| Compound | Symmetry | System | Theory | Maximum displacement of a host atom from its unrelaxed position [angstrom] |
|---|---|---|---|---|
| CdZn7O8 | P3m1 | neutral O interstitial, 48-atom cell | DFT (r2SCAN) | 0.720 |